First-principles data

compound, space group, case, method, remark, result
monoclinic ZrO2, P21/c, "P on O's site, on the 4e site with 3 Zr + 1 O neighbours at a mean 2.21 Å", DD-RSH-CAM, -, "distance from the P atom to its nearest neighbour, Zr (charge -1) 2.42 Å; displacement of the P atom from the lattice site (charge -1) 0.95 Å"
"CH3F adsorbed on bare NiSi(010), in the setting Pnma, whose b is the shortest axis", -, "coverage 0.89 per nm², intact", r2SCAN+rVV10, "the thin slab distorts; the surface is metastable, as it has a lower form", net Bader charge on the adsorbate -0.03 e; work function change on adsorption -0.62 eV
O on B's site beside Cl on N's site in free-standing monolayer h-BN, -, -, dielectric-dependent range-separated hybrid r2SCAN, the same atoms are lower as another defect; such values missed their lab check, transition level above valence band (+1/0) 2.50 eV; transition level relative to the vacuum level (+1/0) -5.35 eV; transition level above valence band (0/-1) 4.62 eV; transition level relative to the vacuum level (0/-1) -3.22 eV
amorphous InGaZnO4 (cooled at 3 K/ps), -, "In atom (neighbours O at 2.03, 2.04, 2.13, 2.34 and 2.54 Å; nearest metal Zn at 3.28 Å; 2.59 Å from the defect) at an O vacancy (charge +1; the missing O was bonded to 1 In, 1 Ga and 2 Zn; nearest metals Ga at 1.8 Å, Zn at 2.1 Å, Zn at 2.5 Å, In at 2.6 Å and Ga at 3.5 Å)", LAK on r2SCAN geometries, a learned potential made the glass; it may ionize in a larger cell; this form is never the stable one in HSE06, net s spin on the atom (in its PAW sphere) 0.003 electrons; net p spin on the atom (in its PAW sphere) 0.000 electrons; net d spin on the atom (in its PAW sphere) 0.001 electrons
atomic F adsorbed on bare GaN(10-10), -, coverage 1.01 per nm², HSE06-D3//r2SCAN+rVV10, not checked against measurements, adsorption energy (negative if bound) -3.74 eV; adsorption energy (against half a free F2 molecule) -2.96 eV
F in place of O at the 180° domain wall on (11-20) in R3c LiNbO3, -, "the Y wall, charge +1, defect at (0.625, 0.875, 0.25) of the non-polar parent's rhombohedral cell, one defect per 82 Å² of wall", r2SCAN on r2SCAN+rVV10 geometries, not checked against measurements, barrier for the same area of wall without the defect 0.214 eV
a-In–Ga–Zn–O with cation ratio In:Ga:Zn = 1:4:1, -, "O atom (bonded to 2 In and 1 Ga at 1.87 to 2.15 Å), quenched, defect-free, sample ID 1", LAK on r2SCAN geometries, such values missed their lab check; a learned potential made the glass, quadrupole coupling C_Q of ¹⁷O 3.93 MHz
cubic Y2O3, Ia-3, "Ag on Y's site, on the 8a site with 6 O neighbours at a mean 2.28 Å", r2SCAN with HSE06 band edges, less sure for a partly filled d or f shell; the host's gap may be too narrow, transition level above valence band (+2/+1) 0.84 eV; transition level below conduction band (+2/+1) 4.81 eV; transition level above valence band (+1/0) 1.27 eV; transition level below conduction band (+1/0) 4.39 eV; transition level above valence band (0/-1) 2.03 eV; transition level below conduction band (0/-1) 3.62 eV
pristine Mo(110), -, "reaction AlEt3 → C6H14Al* + H* (by C-H scission; AlEt3 = triethylaluminium) at a full inhibitor layer of butanethiol (bound by BuSH → C4H9S* + ½ H2; 5.9 per nm²), less one molecule per cell,, 1.54 nm² periodic slab model", r2SCAN+rVV10, "an unconfirmed saddle; the inhibitors move aside, over an unknown barrier", reacting C-H distance at the transition state 1.56 Å; reacting H-Mo distance at the transition state 1.82 Å; reacting C-Mo distance at the transition state 2.20 Å
breakup of adsorbed BOC(CF3)(CHC(CF3)(O)) into surface-bound hfac and one B adatom on the rhodium (211) surface, -, hfac: hexafluoroacetylacetonate, r2SCAN+rVV10//rev-vdW-DF2, "the same calculation in rev-vdW-DF2 missed its lab check; the barrier may be too low, as DFT didn't follow the whole path; the slab's lower magnetic state isn't used", activation barrier from the adsorbed reactant 1.53 eV
"hydroxylated m-HfO2(001) [7.6 bridging OH nm⁻², 5.7 OH nm⁻² → Br]", -, "reaction OH(surface) + 1/2 Br2(g) → Br(surface) + 1/2 O2(g) + 1/2 H2(g), in-plane supercell area: 1.05 nm2", r2SCAN+rVV10, not checked against measurements, mean reaction energy (from zero up to this coverage) 2.04 eV
a-In–Ga–Zn–O with cation ratio In:Ga:Zn = 4:2:3, -, "O atom (neighbours In at 2.19 Å (which has 5 O), In at 2.20 Å (5 O), In at 2.27 Å (5 O), In at 2.35 Å (5 O); 2.73 Å from the defect) at an O vacancy holding one H (charge +1; as H on metal; the missing O was bonded to 1 In, 1 Ga and 1 Zn; nearest metals Ga at 2.0 Å, Zn at 2.0 Å, In at 2.2 Å, In at 3.2 Å and In at 3.3 Å)", DFT (r2SCAN), "not checked against measurements; a learned potential made the glass; includes a lasting rearrangement of the glass; without the cell's charged background, about 0.2 eV higher per unit of positive charge; with the core hole its sign may differ", initial-state O 1s binding-energy shift (relative to its element's mean in the defect-free film) 0.60 eV; initial-state O 1s binding-energy shift (relative to the same atom without the defect) 0.97 eV